Calculated properties

With HSE06, we obtain for a neutral Pt vacancy ($\mathrm{Vac_{Pt}}$) (site 2 of 5) in Au3 Pt12 V1 (No. 123) (32-atom cell, from the pure elements) (remark: doubtful: it includes the strain energy of another functional's geometry) a formation energy E$_{f}$ of 0.84 eV.

With r2SCAN+D3(BJ)-ATM, we obtain for a neutral Te vacancy ($\mathrm{V_{Te}}$) (site 1 of 4) in Hg3 Se1 Te2 (No. 156) (36-atom cell, from the pure elements) (remark: doubtful: it includes the strain energy of another functional's geometry) a formation energy E$_{f}$ of 1.33 eV.

With optB88-vdW, we obtain for a neutral As vacancy (next to 6 Nb) in TaNb7As3P5 (C2) (32-atom cell, from the pure elements) (remark: doubtful: it includes the strain energy of another functional's geometry) a formation energy E$_{f}$ of 3.51 eV.

With PET-OMAD-S (machine-learned potential), we obtain for a neutral Bi vacancy in Pd3Bi2S2 (I213) (28-atom cell, from the pure elements) a formation energy E$_{f}$ of 1.31 eV.